Formula  System  Theory  Remark  Elastic constant C44 [GPa]  Elastic constant C55 [GPa]  Elastic constant C66 [GPa]
Hf₀.₅Zr₀.₅O₂ (polar orthorhombic Pca2₁) doped with Pr on 6.25% of the cation sublattice and charge-balanced by vacancies on 1.56% of O sites  cell and ions relaxed to zero stress, single Hf₁₅Zr₁₅Pr₂O₆₃ SQS cell, single-domain state, 1 along the long axis, 3 along P measured from the fluorite phase  r²SCAN  not checked against measurements  85  75  110